Relaxed structures from a DFT study of the aqueous cleavage of the Si-Si bond of Si(SiH3)F2-SiH3 (a cluster model of silicon) by HF2⁻; no further explicit waters

They can include metastable forms and fragments. Learned potentials proposed many of the starting structures.

The reactants' complex (4 F, 7 H and 3 Si atoms, charge -1, singlet), relaxed in B3LYP-D4 in a continuum of water:
14
pbc="F F F"
F -2.055 0.068 0.443
Si -0.616 -0.018 -0.313
F -0.465 -1.58 -0.747
Si -0.87 1.187 -2.326
Si 1.147 0.675 1.076
F -0.234 -1.435 2.198
F 0.862 -3.422 1.908
H -2.029 0.684 -3.11
H -1.078 2.625 -2.013
H 0.368 1.048 -3.138
H 1.807 1.809 0.36
H 0.661 1.204 2.371
H 2.17 -0.382 1.248
H 0.334 -2.463 2.043

The products' complex (4 F, 7 H and 3 Si atoms, charge -1, singlet), relaxed in B3LYP-D4 in a continuum of water:
14
pbc="F F F"
F -0.959 1.861 -1.571
Si -1.322 1.121 -0.059
F -2.619 2.124 0.105
Si 0.848 1.67 0.647
Si 0.673 -2.462 -0.414
F -1.714 0.381 1.433
F -1.706 -0.274 -0.847
H 1.027 3.15 0.622
H 1.191 1.203 2.017
H 1.856 1.099 -0.289
H 0.939 -1.665 -1.634
H 1.76 -3.46 -0.239
H -0.62 -3.175 -0.542
H 0.644 -1.574 0.772

An intermediate (4 F, 7 H and 3 Si atoms, charge -1, singlet), relaxed in B3LYP-D4 in a continuum of water:
14
pbc="F F F"
F -0.846 -0.19 -1.921
Si 0.243 -0.133 -0.677
F 1.506 -0.719 -1.68
Si 0.226 -1.973 0.786
Si 1.232 1.957 -0.254
F -1.176 0.519 0.382
F -3.552 0.098 0.13
H 1.171 -3.059 0.404
H -1.139 -2.566 0.866
H 0.592 -1.528 2.161
H 1.473 2.12 1.208
H 2.537 2.155 -0.944
H 0.326 3.062 -0.676
H -2.592 0.258 0.216
